A (112̄0)-oriented surface of Sr₅Ca₂Mg₄O₅N₄ [R3m] was studied in r²SCAN, where its surface energy γ equals 1.44 J/m^2. A (010)-oriented surface of CuGa₂PN₄ [Pmn2₁] was studied in r²SCAN, where its surface energy γ equals 1.62 J/m^2. Within r²SCAN, the (105) surface of Ti2Mo2Ru [I4/mmm] is found to have a surface energy γ of 2.74 J/m^2. Within r2SCAN+rVV10, a (331)-oriented surface of Ga₆AlAs₄Te₄ [F4̄3m] is found to have a surface energy γ of 0.59 J/m^2. A (0001)-oriented surface of La₃CoSi₃I [R3m] was studied in r²SCAN, where its surface energy γ equals 0.38 J/m^2. Within r²SCAN, a (110)-oriented surface of Cu₆PtO₈ [Immm] is found to have a surface energy γ of 0.86 J/m^2. A (211)-oriented surface of BaMgI₄ [I4₁/a] was studied in r2SCAN+rVV10, where its surface energy γ equals 0.27 J/m^2. Within r²SCAN, a (001)-oriented surface of Zn₂₄Cr₇UN₃₂ [Cm] (without spin polarization) is found to have a surface energy γ of 1.03 J/m^2.